First-principles data

When gaseous MgCl (name: magnesium monochloride) is calculated with ωB97M-V//ωB97X-D3(BJ), the Mg 3s share of the orbital emptied by vertical ionization is 76 %, the Cl 3p share of the orbital emptied by vertical ionization is 12 %, the share of the orbital emptied by vertical ionization that lies outside the free atoms' occupied shells is 10 % and the root-mean-square radius of the orbital emptied by vertical ionization is 1.9 Å.